Computed values

Compound; Method; Remark; Result
adsorbed Ag monomer on Au(111) stretched biaxially by 1.5%; transition-state theory on RPBE with r2SCAN+rVV10's prefactor; not checked against measurements; hopping rate per path in the easiest direction at 25 °C 7.9e+10 s⁻¹
a single Sn adatom on Pt(100); transition-state theory on PBEsol with r2SCAN+rVV10's prefactor; the same calculation in r2SCAN+rVV10 missed its lab check on barriers; "hopping rate per path in the easiest direction at 25 °C 0.010 s⁻¹; hopping rate per path in the easiest direction at 100 °C 8.1 s⁻¹; hopping rate per path in the easiest direction at 250 °C 16000 s⁻¹; hopping rate per path in the easiest direction at 400 °C 1.1e+06 s⁻¹"
isolated Co adatom on Ru(0001) with 25% Mo in the top layer; transition-state theory on r2SCAN+rVV10; "not checked against measurements; the added element's arrangement is assumed"; "hopping rate per path in the easiest direction at 25 °C 2.9e+06 s⁻¹; hopping rate per path in the easiest direction at 100 °C 4.7e+07 s⁻¹; hopping rate per path in the easiest direction at 250 °C 1.1e+09 s⁻¹; hopping rate per path in the easiest direction at 400 °C 6.4e+09 s⁻¹"
one adsorbed Hf atom on an Ag(111) substrate; transition-state theory on RPBE; "the same calculation in r2SCAN+rVV10 missed its lab check on barriers; functionals disagree on its spin; the prefactor is assumed, and may be tenfold off; only a scale, as the barrier is under 3 kT"; "hopping rate per path in the easiest direction at 25 °C 1.9e+12 s⁻¹; hopping rate per path in the easiest direction at 100 °C 3e+12 s⁻¹; hopping rate per path in the easiest direction at 250 °C 5.5e+12 s⁻¹; hopping rate per path in the easiest direction at 400 °C 8.2e+12 s⁻¹"
isolated Ru adatom on Ta(110) with 25% Mg in the top layer; transition-state theory on RPBE; "not checked against measurements; the adatom is metastable, as it's lower once it enters or rearranges the surface; the added element's arrangement is assumed; the prefactor is assumed, and may be tenfold off"; "hopping rate per path in the easiest direction at 25 °C 6.7e-19 s⁻¹; hopping rate per path in the easiest direction at 100 °C 1.4e-12 s⁻¹; hopping rate per path in the easiest direction at 250 °C 2.4e-05 s⁻¹; hopping rate per path in the easiest direction at 400 °C 0.27 s⁻¹"